Simulation summary

Formula  Symmetry  Case  Functional  Remark  Activation energy for diffusion with a frozen-in vacancy concentration [eV]
Ti2CN  I4_1/amd, No. 141  Na diffusion via vacancies, ordered alloy, substitutional on the Ti site, paired with a Ti vacancy  PBEsol on r2SCAN geometries  the same calculation in r2SCAN missed its lab check  4.38
dipalladium silicide  P-62m, No. 189  Cu diffusion via vacancies, on the Pd sublattice, in a pair with one Pd vacancy  r2SCAN meta-GGA  this method missed its lab check  0.87
RuSi  Pm-3m  Y migration by the vacancy mechanism, on Si's site, paired with a vacancy of Si  optB86b-vdW on r2SCAN geometries  the same calculation in r2SCAN missed its lab check  2.39
titanium monosilicide  Pnma, No. 62  Ni diffusion via vacancies, on the Si site, paired with a V_Si, axes b < c < a  RPBE on r2SCAN geometries  the same calculation in r2SCAN missed its lab check; an upper bound  2.56